Computed values

Task: estimate the PBE+D3 result for the (100) surface of PbMgO2 (space group P4/nmm) (4.8 Å film).
Answer: surface formation energy 1.51 J/m²